Formula	Symmetry	Functional	DOS near EF (about ±0.2 eV) [states/eV per atom]	Average Fermi velocity [10⁵ m/s]
B2 CoAl	Pm-3m	AM05	0.434	3.272